Simulation summary

HgCaSi (Cmcm, orthorhombic) was studied in r2SCAN meta-GGA, where its λ_dip (reflectance) equals 550 nm and its reflectance at the local minimum of the reflection spectrum equals 43 %. Within r2SCAN meta-GGA, Ba2ZnSi (Amm2) is found to have a λ_dip (reflectance) of 650 nm and a reflectance at the local minimum of the reflection spectrum of 39 %. Within r2SCAN meta-GGA, RhRuP (Pnma, orthorhombic) is found to have a λ_dip (reflectance) of 630 nm and a reflectance at the local minimum of the reflection spectrum of 46 %. VTi₂Mg (P4/mmm, tetragonal) was studied in r2SCAN meta-GGA, where its λ_dip (reflectance) equals 650 nm and its reflectance at the local minimum of the reflection spectrum equals 50 %. Within r2SCAN meta-GGA, Al₄Zr₂C₅ (R3̄m, rhombohedral) is found to have a λ_dip (reflectance) of 460 nm and a reflectance at the local minimum of the reflection spectrum of 22 %. Ru9Zn7Sb8 (Fm-3m) was studied in r2SCAN meta-GGA, where its λ_dip (reflectance) equals 740 nm and its reflectance at the local minimum of the reflection spectrum equals 38 %. In₃Pd₄Mg₂ (P3̄m1, trigonal) was studied in r2SCAN meta-GGA, where its λ_dip (reflectance) equals 580 nm and its reflectance at the local minimum of the reflection spectrum equals 38 %. Within r2SCAN meta-GGA, Co₂NbTi₅Zr₂ (P4/mbm, tetragonal) is found to have a λ_dip (reflectance) of 450 nm and a reflectance at the local minimum of the reflection spectrum of 55 %. Within r2SCAN meta-GGA, ZnY₂Si₂ (P4/mbm, tetragonal) is found to have a λ_dip (reflectance) of 650 nm and a reflectance at the local minimum of the reflection spectrum of 45 %. Within r2SCAN meta-GGA, Hf2FeRu (P4/mmm) is found to have a λ_dip (reflectance) of 690 nm and a reflectance at the local minimum of the reflection spectrum of 47 %. Co₂EuSi₂ (I4/mmm, tetragonal) was studied in r2SCAN meta-GGA, where its λ_dip (reflectance) equals 420 nm and its reflectance at the local minimum of the reflection spectrum equals 38 %. Within r2SCAN meta-GGA, Zn₃Ag₂ (C2/m, monoclinic) is found to have a λ_dip (reflectance) of 460 nm and a reflectance at the local minimum of the reflection spectrum of 66 %. Within r2SCAN meta-GGA, Ga₂Ho (P6/mmm, hexagonal) is found to have a λ_dip (reflectance) of 440 nm and a reflectance at the local minimum of the reflection spectrum of 43 %. Ca4LaY3Se8 (R-3m) was studied in r2SCAN+rVV10, where its λ_dip (reflectance) equals 550 nm and its reflectance at the local minimum of the reflection spectrum equals 7 %. Ti3NiZn2 (P4/mmm) was studied in r2SCAN meta-GGA, where its λ_dip (reflectance) equals 390 nm and its reflectance at the local minimum of the reflection spectrum equals 46 %. Within r2SCAN meta-GGA, Sn₄Zn₃CaSr₂ (P4̄m2, tetragonal) is found to have a λ_dip (reflectance) of 560 nm and a reflectance at the local minimum of the reflection spectrum of 49 %.